Relaxed structures from a DFT study of Tl on Si's site at the 30° Shockley partial in Si (Fd-3m)

They can include metastable forms and reference structures, such as a clean host or a free molecule. Learned potentials proposed many of the starting structures, and made any amorphous part.

The defect in the dipole's cell (Si575Tl, charge -1), relaxed in r2SCAN:
576
Lattice="20.5541 -18.8822 0.9265 19.5229 18.8822 -0.7957 0 0 15.3992" pbc="T T T"
Si 11.991 9.028 -0.322
Si 27.566 9.826 -0.261
Si 16.501 5.885 -0.153
Si 25.384 6.669 -0.17
Si 25.362 9.018 -0.182
Si 14.233 9.809 -0.207
Si 14.254 12.175 -0.19
Si 16.552 3.53 -0.085
Si 23.229 3.528 -0.066
Si 23.174 5.881 -0.122
Si 18.725 6.667 -0.123
Si 18.705 9.024 -0.14
Si 20.929 9.806 -0.134
Si 20.936 12.163 -0.108
Si 23.156 12.949 -0.132
Si 16.495 12.957 -0.121
Si 23.191 15.305 -0.067
Si 21.021 2.739 -0.044
Si 16.549 15.32 -0.048
Si 18.794 16.11 -0.022
Si 12.38 -0.412 0.14
Si 18.914 -0.399 0.083
Si 14.551 0.388 0.068
Si 21.118 0.385 0.064
Si 12.422 -2.779 0.266
Si 25.762 -2.748 0.253
Si 28.066 -6.695 0.399
Si 10.287 -6.035 0.437
Si 10.283 -3.727 0.436
Si 30.293 -3.517 0.43
Si 30.289 -5.884 0.496
Si 8.046 -6.725 0.557
Si 5.876 -2.773 0.671
Si 32.56 -2.913 0.75
Si 5.953 -0.392 0.848
Si 3.79 0.408 0.939
Si 39.541 -0.403 1.067
Si 37.347 0.398 1.119
Tl 32.744 -0.402 1.186
Si 4.063 2.763 1.161
Si 6.331 3.528 1.242
Si 6.375 5.892 1.318
Si 33.117 3.58 1.439
Si 33.132 5.924 1.481
Si 8.625 6.644 1.517
Si 28.702 6.72 1.619
Si 28.687 9.057 1.635
Si 10.874 9.838 1.577
Si 9.187 -0.624 1.716
Si 10.95 2.693 1.679
Si 30.884 2.898 1.689
Si 13.136 5.878 1.678
Si 26.507 5.894 1.744
Si 15.357 9.026 1.732
Si 13.174 3.515 1.761
Si 26.553 3.54 1.798
Si 19.843 5.88 1.811
Si 15.368 6.665 1.756
Si 22.061 6.663 1.803
Si 22.037 9.016 1.787
Si 17.588 9.81 1.781
Si 24.253 9.798 1.752
Si 24.253 12.148 1.775
Si 17.603 12.17 1.806
Si 19.833 12.954 1.825
Si 24.478 0.388 1.947
Si 17.681 2.741 1.863
Si 24.353 2.742 1.858
Si 19.898 3.525 1.87
Si 19.883 15.312 1.895
Si 22.11 16.107 1.881
Si 15.597 -0.401 2.041
Si 22.273 -0.401 1.98
Si 28.768 -0.374 1.98
Si 11.247 0.367 2.037
Si 17.802 0.389 2.004
Si 17.956 -16.112 2.094
Si 20.184 -15.321 2.077
Si 20.239 -12.963 2.15
Si 20.179 -3.537 2.113
Si 15.725 -2.755 2.128
Si 22.396 -2.754 2.118
Si 15.818 -12.161 2.205
Si 22.468 -12.18 2.166
Si 15.82 -9.812 2.23
Si 22.485 -9.82 2.196
Si 18.036 -9.027 2.192
Si 24.717 -9.042 2.243
Si 18.015 -6.674 2.179
Si 24.707 -6.68 2.223
Si 13.57 -5.906 2.243
Si 20.232 -5.891 2.169
Si 13.527 -3.553 2.192
Si 26.907 -3.527 2.219
Si 26.937 -5.893 2.297
Si 9.169 -2.884 2.327
Si 29.13 -2.702 2.289
Si 29.199 -9.857 2.401
Si 11.387 -9.064 2.351
Si 11.374 -6.727 2.372
Si 30.757 0.677 2.37
Si 31.447 -6.664 2.457
Si 6.941 -5.955 2.501
Si 6.96 -3.617 2.545
Si 33.703 -5.917 2.665
Si 33.723 -3.558 2.701
Si 7.258 0.365 2.696
Si 35.987 -2.759 2.802
Si 2.719 -0.406 2.856
Si 0.529 0.397 2.908
Si 36.286 -0.405 3.056
Si 7.478 2.705 3.15
Si 34.159 0.453 3.205
Si 34.213 2.802 3.343
Si 32.028 6.716 3.425
Si 9.748 3.431 3.535
Si 9.753 5.822 3.476
Si 11.993 9.026 3.529
Si 29.786 3.749 3.573
Si 29.78 6.05 3.567
Si 11.988 6.646 3.576
Si 27.581 9.812 3.589
Si 14.319 2.735 3.727
Si 27.657 2.767 3.727
Si 16.496 5.881 3.698
Si 23.183 5.881 3.726
Si 18.722 6.664 3.727
Si 25.394 6.673 3.676
Si 18.706 9.022 3.707
Si 25.368 9.023 3.667
Si 14.234 9.801 3.65
Si 20.93 9.807 3.714
Si 14.256 12.165 3.67
Si 20.943 12.165 3.738
Si 16.492 12.958 3.733
Si 23.166 12.95 3.715
Si 21.028 2.741 3.804
Si 16.545 3.523 3.766
Si 23.236 3.526 3.78
Si 16.535 15.321 3.797
Si 23.214 15.308 3.776
Si 18.782 16.106 3.833
Si 18.956 -0.398 3.92
Si 25.491 -0.401 3.939
Si 14.44 0.385 3.948
Si 21.16 0.387 3.902
Si 27.653 0.395 3.873
Si 21.274 -16.116 3.994
Si 16.892 -15.294 4.05
Si 23.516 -15.322 4.02
Si 19.057 -2.751 4.027
Si 12.227 -0.43 4.046
Si 23.575 -12.963 4.094
Si 16.925 -12.945 4.113
Si 19.141 -12.164 4.085
Si 19.148 -9.81 4.114
Si 21.37 -9.031 4.118
Si 21.349 -6.676 4.104
Si 16.902 -5.892 4.105
Si 23.573 -5.899 4.132
Si 16.849 -3.54 4.052
Si 23.524 -3.543 4.067
Si 12.415 -2.775 4.122
Si 25.742 -2.748 4.106
Si 25.817 -12.187 4.16
Si 12.508 -9.835 4.245
Si 25.844 -9.82 4.181
Si 14.713 -9.028 4.165
Si 14.692 -6.68 4.156
Si 28.093 -6.658 4.248
Si 28.084 -9.039 4.297
Si 10.244 -5.914 4.293
Si 30.331 -5.833 4.342
Si 10.224 -3.554 4.299
Si 30.345 -3.441 4.278
Si 8.044 -6.724 4.408
Si 5.917 -2.792 4.512
Si 32.629 -2.71 4.624
Si 6.135 -0.43 4.634
Si 3.929 0.391 4.74
Si 30.904 0.64 4.77
Si 32.974 -0.376 5.025
Si 39.514 -0.41 4.963
Si 37.327 0.389 5.018
Si 4.085 2.755 5
Si 6.347 3.52 5.075
Si 6.386 5.888 5.158
Si 33.132 3.643 5.272
Si 33.135 5.971 5.337
Si 30.93 2.894 5.403
Si 8.632 6.647 5.361
Si 10.875 9.844 5.424
Si 10.923 2.679 5.544
Si 13.128 5.866 5.532
Si 28.689 6.74 5.525
Si 28.682 9.071 5.516
Si 13.159 3.499 5.615
Si 26.542 3.547 5.647
Si 26.498 5.9 5.603
Si 15.364 6.653 5.609
Si 22.063 6.662 5.649
Si 15.358 9.014 5.582
Si 22.037 9.015 5.635
Si 17.589 9.805 5.629
Si 24.253 9.796 5.601
Si 24.249 12.145 5.628
Si 28.964 -0.351 5.719
Si 17.686 2.741 5.708
Si 24.343 2.745 5.719
Si 19.901 3.526 5.717
Si 19.846 5.88 5.658
Si 17.61 12.166 5.651
Si 19.841 12.951 5.672
Si 19.893 15.309 5.735
Si 22.123 16.106 5.72
Si 15.633 -0.402 5.846
Si 17.829 0.39 5.825
Si 20.184 -15.319 5.935
Si 22.232 -0.403 5.868
Si 24.421 0.391 5.855
Si 17.958 -16.12 5.953
Si 20.236 -12.961 6.003
Si 22.466 -12.174 6.02
Si 22.487 -9.814 6.046
Si 18.038 -9.023 6.044
Si 18.013 -6.671 6.034
Si 20.229 -5.891 6.023
Si 13.533 -3.556 6.041
Si 20.174 -3.537 5.966
Si 15.731 -2.755 5.969
Si 22.389 -2.755 5.973
Si 11.092 0.347 5.987
Si 15.826 -12.148 6.052
Si 15.823 -9.802 6.082
Si 24.72 -9.033 6.094
Si 24.715 -6.67 6.07
Si 13.575 -5.908 6.085
Si 26.949 -5.878 6.144
Si 26.917 -3.51 6.063
Si 29.152 -2.687 6.13
Si 29.202 -9.852 6.248
Si 11.386 -9.066 6.176
Si 11.378 -6.73 6.173
Si 31.445 -6.654 6.308
Si 9.143 -2.873 6.305
Si 6.935 -5.959 6.355
Si 6.943 -3.622 6.424
Si 33.692 -5.894 6.504
Si 33.725 -3.521 6.57
Si 7.097 0.394 6.647
Si 35.99 -2.76 6.662
Si 2.794 -0.408 6.656
Si 0.606 0.396 6.719
Si 36.147 -0.394 6.917
Si 9.146 -0.621 6.96
Si 33.93 0.422 7.028
Si 7.45 2.724 7.019
Si 34.157 2.785 7.169
Si 9.747 5.83 7.328
Si 32.025 6.731 7.281
Si 9.734 3.442 7.39
Si 29.848 3.563 7.401
Si 29.825 5.921 7.402
Si 11.985 6.649 7.425
Si 11.993 9.029 7.375
Si 27.563 9.833 7.444
Si 16.504 5.878 7.545
Si 25.381 6.671 7.531
Si 25.361 9.02 7.519
Si 14.234 9.809 7.489
Si 14.257 12.178 7.503
Si 14.332 2.733 7.573
Si 27.661 2.769 7.568
Si 16.554 3.525 7.614
Si 23.227 3.53 7.635
Si 23.172 5.883 7.58
Si 18.727 6.665 7.576
Si 18.708 9.022 7.557
Si 20.932 9.804 7.564
Si 20.94 12.161 7.59
Si 23.159 12.947 7.567
Si 16.5 12.954 7.575
Si 16.557 15.315 7.643
Si 23.194 15.304 7.631
Si 25.627 -0.394 7.745
Si 27.836 0.42 7.655
Si 21.019 2.74 7.657
Si 18.802 16.105 7.674
Si 21.295 -16.117 7.837
Si 12.381 -0.412 7.839
Si 18.909 -0.399 7.786
Si 14.553 0.387 7.767
Si 21.11 0.386 7.771
Si 16.862 -15.32 7.897
Si 23.533 -15.323 7.86
Si 23.583 -12.964 7.938
Si 19.13 -12.175 7.936
Si 16.84 -3.537 7.905
Si 23.532 -3.535 7.914
Si 19.047 -2.752 7.88
Si 16.908 -12.961 7.963
Si 25.825 -12.193 8.004
Si 19.145 -9.817 7.964
Si 25.846 -9.823 8.028
Si 14.706 -9.03 8.017
Si 21.369 -9.033 7.968
Si 14.681 -6.681 8.01
Si 21.354 -6.675 7.952
Si 16.892 -5.89 7.958
Si 23.58 -5.894 7.98
Si 12.422 -2.779 7.965
Si 25.757 -2.746 7.953
Si 12.49 -9.809 8.101
Si 28.084 -9.04 8.145
Si 28.089 -6.658 8.099
Si 10.287 -6.033 8.136
Si 10.283 -3.726 8.135
Si 30.329 -3.441 8.136
Si 30.325 -5.834 8.196
Si 8.045 -6.72 8.26
Si 5.878 -2.774 8.369
Si 32.602 -2.716 8.505
Si 5.964 -0.393 8.546
Si 3.805 0.409 8.635
Si 39.56 -0.408 8.755
Si 37.367 0.393 8.801
Si 4.069 2.764 8.86
Si 6.335 3.53 8.941
Si 32.817 -0.372 8.952
Si 6.378 5.895 9.017
Si 33.118 3.613 9.136
Si 33.131 5.952 9.182
Si 8.627 6.648 9.215
Si 28.698 6.724 9.323
Si 28.685 9.061 9.34
Si 10.877 9.84 9.273
Si 9.189 -0.625 9.416
Si 10.95 2.692 9.378
Si 30.908 2.879 9.365
Si 13.137 5.876 9.376
Si 26.504 5.897 9.445
Si 15.361 9.017 9.422
Si 13.174 3.514 9.459
Si 26.551 3.543 9.499
Si 19.842 5.881 9.512
Si 15.371 6.658 9.451
Si 22.059 6.664 9.504
Si 22.037 9.017 9.488
Si 17.59 9.807 9.478
Si 24.253 9.8 9.453
Si 24.253 12.149 9.476
Si 17.607 12.167 9.503
Si 19.837 12.951 9.523
Si 17.681 2.741 9.564
Si 24.352 2.744 9.56
Si 19.897 3.526 9.571
Si 19.887 15.308 9.592
Si 22.114 16.105 9.578
Si 15.595 -0.401 9.743
Si 22.272 -0.401 9.684
Si 28.832 -0.375 9.656
Si 11.248 0.367 9.736
Si 17.799 0.389 9.708
Si 24.477 0.39 9.653
Si 17.967 -16.119 9.791
Si 20.192 -15.322 9.775
Si 20.24 -12.964 9.848
Si 20.177 -3.536 9.813
Si 15.725 -2.754 9.829
Si 22.394 -2.754 9.819
Si 15.822 -12.157 9.904
Si 22.469 -12.179 9.865
Si 15.821 -9.808 9.93
Si 22.486 -9.819 9.895
Si 18.037 -9.026 9.892
Si 24.719 -9.04 9.942
Si 18.014 -6.673 9.879
Si 24.709 -6.678 9.92
Si 13.569 -5.904 9.944
Si 20.231 -5.891 9.869
Si 13.526 -3.552 9.892
Si 26.904 -3.525 9.918
Si 26.941 -5.889 9.997
Si 9.169 -2.884 10.028
Si 29.13 -2.704 9.997
Si 30.897 0.615 9.965
Si 29.201 -9.852 10.098
Si 11.383 -9.056 10.053
Si 11.372 -6.721 10.073
Si 31.451 -6.659 10.155
Si 6.94 -5.952 10.203
Si 6.96 -3.615 10.247
Si 33.703 -5.909 10.346
Si 33.745 -3.542 10.413
Si 7.261 0.364 10.398
Si 36.014 -2.773 10.503
Si 2.733 -0.408 10.547
Si 0.549 0.397 10.592
Si 36.3 -0.417 10.719
Si 34.133 0.384 10.768
Si 7.479 2.705 10.849
Si 34.201 2.763 11.005
Si 32.026 6.725 11.125
Si 9.748 3.431 11.234
Si 9.753 5.821 11.174
Si 11.992 9.023 11.225
Si 29.8 3.713 11.263
Si 29.788 6.024 11.255
Si 11.988 6.644 11.273
Si 14.237 9.792 11.333
Si 27.58 9.814 11.291
Si 14.261 12.151 11.346
Si 14.318 2.735 11.427
Si 27.659 2.767 11.425
Si 16.495 5.882 11.397
Si 23.182 5.882 11.427
Si 18.72 6.665 11.427
Si 25.393 6.674 11.378
Si 18.705 9.023 11.408
Si 25.367 9.024 11.368
Si 20.929 9.808 11.415
Si 20.942 12.165 11.44
Si 16.495 12.95 11.429
Si 23.165 12.951 11.416
Si 21.028 2.741 11.504
Si 16.544 3.524 11.467
Si 23.236 3.528 11.482
Si 16.543 15.312 11.508
Si 23.213 15.309 11.478
Si 18.788 16.103 11.53
Si 18.955 -0.397 11.622
Si 25.531 -0.399 11.624
Si 14.438 0.386 11.65
Si 21.158 0.388 11.604
Si 27.709 0.397 11.562
Si 21.28 -16.116 11.691
Si 16.886 -15.318 11.742
Si 23.521 -15.322 11.718
Si 19.056 -2.751 11.728
Si 12.226 -0.429 11.747
Si 16.917 -12.96 11.81
Si 23.577 -12.963 11.793
Si 19.136 -12.173 11.783
Si 19.144 -9.816 11.813
Si 21.368 -9.034 11.816
Si 21.349 -6.678 11.802
Si 16.902 -5.892 11.805
Si 23.574 -5.899 11.83
Si 16.849 -3.54 11.753
Si 23.524 -3.542 11.765
Si 12.415 -2.774 11.823
Si 25.744 -2.749 11.806
Si 25.818 -12.188 11.858
Si 12.506 -9.828 11.945
Si 25.844 -9.821 11.88
Si 14.712 -9.027 11.864
Si 14.692 -6.679 11.856
Si 28.093 -6.661 11.948
Si 28.084 -9.041 11.996
Si 10.243 -5.912 11.996
Si 30.333 -5.842 12.043
Si 10.224 -3.552 12.001
Si 30.351 -3.451 11.98
Si 8.043 -6.722 12.11
Si 5.917 -2.791 12.213
Si 32.641 -2.734 12.336
Si 6.133 -0.429 12.336
Si 3.925 0.39 12.442
Si 30.959 0.605 12.423
Si 39.526 -0.411 12.63
Si 33.03 -0.397 12.658
Si 37.346 0.39 12.691
Si 4.083 2.754 12.7
Si 6.345 3.517 12.774
Si 6.384 5.884 12.858
Si 33.139 3.624 12.952
Si 33.136 5.958 13.022
Si 30.944 2.857 13.092
Si 8.63 6.641 13.06
Si 10.873 9.834 13.122
Si 10.922 2.68 13.244
Si 13.127 5.868 13.231
Si 28.698 6.723 13.216
Si 28.687 9.06 13.21
Si 13.159 3.5 13.315
Si 26.545 3.546 13.347
Si 26.501 5.898 13.3
Si 15.362 6.658 13.307
Si 22.062 6.663 13.349
Si 15.355 9.02 13.279
Si 22.036 9.016 13.336
Si 17.588 9.806 13.33
Si 24.252 9.797 13.302
Si 24.248 12.146 13.33
Si 29.008 -0.364 13.413
Si 17.685 2.743 13.409
Si 24.347 2.744 13.416
Si 19.901 3.527 13.417
Si 19.845 5.881 13.358
Si 17.606 12.166 13.354
Si 19.837 12.953 13.373
Si 19.89 15.311 13.439
Si 22.12 16.107 13.421
Si 15.631 -0.401 13.546
Si 17.827 0.391 13.525
Si 24.443 0.389 13.541
Si 20.185 -15.319 13.63
Si 22.247 -0.403 13.559
Si 17.961 -16.119 13.651
Si 20.236 -12.961 13.701
Si 15.826 -12.153 13.749
Si 22.465 -12.175 13.718
Si 22.486 -9.816 13.745
Si 18.038 -9.025 13.743
Si 18.013 -6.673 13.733
Si 20.23 -5.891 13.721
Si 13.533 -3.557 13.741
Si 20.176 -3.537 13.665
Si 15.73 -2.755 13.67
Si 22.392 -2.755 13.672
Si 11.089 0.348 13.687
Si 15.822 -9.806 13.779
Si 24.718 -9.037 13.793
Si 24.712 -6.673 13.768
Si 13.575 -5.909 13.786
Si 26.946 -5.886 13.844
Si 26.917 -3.516 13.761
Si 29.154 -2.706 13.832
Si 29.199 -9.86 13.947
Si 11.387 -9.067 13.878
Si 11.378 -6.731 13.874
Si 31.442 -6.669 14.009
Si 9.142 -2.873 14.006
Si 6.934 -5.957 14.057
Si 6.942 -3.621 14.125
Si 33.703 -5.94 14.181
Si 33.738 -3.592 14.254
Si 7.092 0.394 14.35
Si 35.987 -2.767 14.364
Si 2.777 -0.405 14.355
Si 0.583 0.395 14.418
Si 36.207 -0.401 14.585
Si 34.056 0.462 14.579
Si 9.142 -0.621 14.661
Si 7.448 2.724 14.72
Si 34.181 2.796 14.845
Si 9.745 5.829 15.029
Si 32.032 6.713 14.978
Si 9.732 3.441 15.091
Si 29.855 3.546 15.098
Si 29.832 5.905 15.095
Si 11.984 6.649 15.126
Si 27.85 0.419 15.344
Si 14.332 2.735 15.273
Si 27.664 2.765 15.265
Si 25.639 -0.396 15.436
Si 21.286 -16.119 15.537
Si 16.872 -15.301 15.592
Si 23.525 -15.329 15.559
Si 23.576 -12.971 15.637
Si 19.136 -12.167 15.635
Si 16.84 -3.538 15.604
Si 23.535 -3.535 15.613
Si 19.048 -2.752 15.579
Si 16.917 -12.949 15.662
Si 25.817 -12.204 15.703
Si 19.149 -9.812 15.663
Si 25.834 -9.839 15.728
Si 14.707 -9.034 15.716
Si 21.372 -9.03 15.668
Si 14.682 -6.684 15.709
Si 21.356 -6.673 15.652
Si 16.892 -5.892 15.657
Si 23.582 -5.893 15.679
Si 12.493 -9.822 15.798
Si 28.069 -9.066 15.845
